Simulation summary

OH-terminated monoclinic HfO2(-111) (2.3 terminal and 2.3 bridging OH nm⁻²), (dimethylamino)trimethylsilane adsorbed, 1.31 nm² cell, gas at 10 Pa by transition-state theory on rev-vdW-DF2//r²SCAN+rVV10 (remark: not checked against measurements) -> log10 of the equilibrium fractional coverage by the intact molecule, ignoring reactions (250 °C) -7.5
methylated amorphous SiO2 (a model of SiOCH), with 2.8 Si-CH3 and 1.4 OH per nm², 1,3-diisopropylimidazol-2-ylidene adsorbed, 1.45 nm² cell, gas at 10 Pa by transition-state theory on HSE06-D3(BJ)//r²SCAN+rVV10 (remark: not checked against measurements; one patch of a glass that a learned potential made; the slab may have a lower form) -> log10 of the equilibrium fractional coverage by the intact molecule, ignoring reactions (250 °C) -6.0
clean (111) surface of copper, H2 adsorbed on a full inhibitor layer of iodoethane (bound by EtI → C2H5* + I*; 2.7 per nm²), 1.48 nm² cell, gas at 10 Pa by transition-state theory on optB88-vdW//r²SCAN+rVV10 (remark: r2SCAN+rVV10 missed its lab check on layers' densities and losses) -> log10 of the equilibrium fractional coverage by the intact molecule, ignoring reactions (250 °C) -6.8
bare (100) face of TiN, dicarbonyl(methylcyclopentadienyl)(nitrosyl)molybdenum adsorbed, 1.16 nm² cell, gas at 10 Pa by transition-state theory on optB88-vdW//r²SCAN+rVV10 (remark: not checked against measurements) -> log10 of the equilibrium fractional coverage by the intact molecule, ignoring reactions (250 °C) 0.0
wurtzite CoO(0001) with 5.7 bridging OH per nm² (a model of cobalt's native oxide), tricarbonyl(trimethylenemethane)ruthenium adsorbed on a full inhibitor layer of acetylacetone (enol) (bound by Hacac + OH* → C5H7O2* + H2O; 2.8 per nm²), less one molecule per cell,, 1.40 nm² cell, gas at 10 Pa by transition-state theory on optB88-vdW//r²SCAN+rVV10 (remark: not checked against measurements; this method nearly closes the oxide's gap; with estimated vibrations) -> log10 of the equilibrium fractional coverage by the intact molecule, ignoring reactions (250 °C) -6.9
amorphous Al2O3 with 7.2 OH per nm², MoOCl4 adsorbed on a full inhibitor layer of ethanol (bound by EtOH + OH* → C2H5O* + H2O; 5.4 per nm²), less one molecule per cell,, 1.11 nm² cell, gas at 10 Pa by transition-state theory on r²SCAN+rVV10 (remark: not checked against measurements; one patch of a glass that a learned potential made; the slab has a lower form; with estimated vibrations) -> log10 of the equilibrium fractional coverage by the intact molecule, ignoring reactions (400 °C) -7.2
clean (110) surface of molybdenum, TaCl5 adsorbed on a full inhibitor layer of aniline (bound by aniline → C6H6N* + ½ H2; 2.6 per nm²), less one molecule per cell,, 1.54 nm² cell, gas at 10 Pa by transition-state theory on optB88-vdW//r²SCAN+rVV10 (remark: not checked against measurements; with estimated vibrations) -> log10 of the equilibrium fractional coverage by the intact molecule, ignoring reactions (400 °C) 0.0
clean (0001) surface of ruthenium, pivalic acid adsorbed, 1.01 nm² cell, gas at 10 Pa by transition-state theory on r²SCAN+rVV10 -> log10 of the equilibrium fractional coverage by the intact molecule, ignoring reactions (250 °C) -1.4
OH-terminated amorphous TiO2 (4.1 OH nm⁻²), bis(2,4-dimethylpentadienyl)ruthenium adsorbed, 1.46 nm² cell, gas at 10 Pa by transition-state theory on HSE06-D3(BJ)//r²SCAN+rVV10 (remark: not checked against measurements; one patch of a glass that a learned potential made) -> log10 of the equilibrium fractional coverage by the intact molecule, ignoring reactions (250 °C) -0.3
clean (110) surface of tungsten, Si2Cl6 adsorbed on a full inhibitor layer of aniline (bound by aniline → C6H6N* + ½ H2; 2.0 per nm²), 1.48 nm² cell, gas at 10 Pa by transition-state theory on optB88-vdW//r²SCAN+rVV10 (remark: not checked against measurements; with estimated vibrations) -> log10 of the equilibrium fractional coverage by the intact molecule, ignoring reactions (400 °C) 0.0
NH2/NH-terminated amorphous Si3N4 (4.3 NH2/nm², 4.3 NH/nm²), tetrakis(dimethylamido)hafnium adsorbed on a full inhibitor layer of CF3COOH (bound by CF3COOH + NH2* → C2O2F3* + NH3; 3.4 per nm²), less one molecule per cell,, 1.16 nm² cell, gas at 10 Pa by transition-state theory on rev-vdW-DF2//r²SCAN+rVV10 (remark: not checked against measurements; one patch of a glass that a learned potential made; the slab has a lower form; with estimated vibrations) -> log10 of the equilibrium fractional coverage by the intact molecule, ignoring reactions (250 °C) -9.7
clean C54-TiSi2(001), MoO2Cl2 adsorbed on a full inhibitor layer of pyridine (bound by pyridine → C5H4N* + H*; 3.8 per nm²), 1.57 nm² cell, gas at 10 Pa by transition-state theory on r²SCAN+rVV10 (remark: not checked against measurements; it binds more strongly between the inhibitors; the adsorbed precursor is ionized, so this holds only at about one per cell; the slab has a lower form; with estimated vibrations) -> log10 of the equilibrium fractional coverage by the intact molecule, ignoring reactions (400 °C) -3.2
AlN(0001), with NH2 on three in four of the top Al atoms and NH3 on the rest, carrying the product of Mo(CO)6 → Mo(CO)5* + CO, H2 adsorbed, 1.00 nm² cell, gas at 10 Pa by transition-state theory on rev-vdW-DF2//r²SCAN+rVV10 (remark: not checked against measurements; the polar slab has an unscreened field) -> log10 of the equilibrium fractional coverage by the intact molecule, ignoring reactions (250 °C) -6.7
hydroxylated wurtzite ZnO(0001) (5.6 bridging OH/nm²), RuO4 adsorbed, 1.08 nm² cell, gas at 10 Pa by transition-state theory on rev-vdW-DF2//r²SCAN+rVV10 (remark: not checked against measurements; includes a rearrangement of the surface; the polar slab has an unscreened field) -> log10 of the equilibrium fractional coverage by the intact molecule, ignoring reactions (250 °C) -5.1
bare Pt(111), butylphosphonic acid adsorbed, 1.07 nm² cell, gas at 10 Pa by transition-state theory on optB88-vdW//r²SCAN+rVV10 (remark: not checked against measurements; its electronic state is in doubt) -> log10 of the equilibrium fractional coverage by the intact molecule, ignoring reactions (250 °C) -1.5
bare Co(0001), bis(cyclopentadienyl)cobalt adsorbed on a full inhibitor layer of bis(dimethylamino)dimethylsilane (bound by SiMe2(NMe2)2 → SiC6H17N2* + ½ H2; 0.7 per nm²), 1.47 nm² cell, gas at 10 Pa by transition-state theory on r²SCAN+rVV10 (remark: not checked against measurements; with estimated vibrations) -> log10 of the equilibrium fractional coverage by the intact molecule, ignoring reactions (250 °C) -3.5
Si(110), with one H on each top Si atom, MoO2Cl2 adsorbed, 1.25 nm² cell, gas at 10 Pa by transition-state theory on HSE06-D3(BJ)//r²SCAN+rVV10 (remark: not checked against measurements) -> log10 of the equilibrium fractional coverage by the intact molecule, ignoring reactions (250 °C) -8.2
hydroxylated monoclinic ZrO2(-111), with 4.5 bridging OH per nm², HfCl4 adsorbed on a full inhibitor layer of aniline (bound by aniline + OH* → C6H6N* + H2O; 2.3 per nm²), 1.33 nm² cell, gas at 10 Pa by transition-state theory on HSE06-D3(BJ)//r²SCAN+rVV10 (remark: not checked against measurements; with estimated vibrations) -> log10 of the equilibrium fractional coverage by the intact molecule, ignoring reactions (250 °C) 0.0
amorphous Ta2O5 with 4.7 OH per nm², carrying the product of MoCl5 → MoCl4* + Cl* (with one of the surface's O pulled off it and onto the Mo in the product's settled form), H2 adsorbed, 1.27 nm² cell, gas at 10 Pa by transition-state theory on optB88-vdW//r²SCAN+rVV10 (remark: not checked against measurements; one patch of a glass that a learned potential made; the precursor's own reaction is doubtful; the reference surface relaxed to a lower form; the slab has a lower form) -> log10 of the equilibrium fractional coverage by the intact molecule, ignoring reactions (250 °C) -7.0